rev-vdW-DF2 predicts that HCl on Cl-precovered (8.2 Cl/nm²) Ru/Si-terminated CsCl-type RuSi(110) (simulation cell of 0.97 nm² in the surface plane) (remark: the surface itself rearranges; the layer has a lower arrangement that the search missed; the search may have missed a lower arrangement of the layer) has a Cl-H bond length within the adsorbate of 1.30 Å.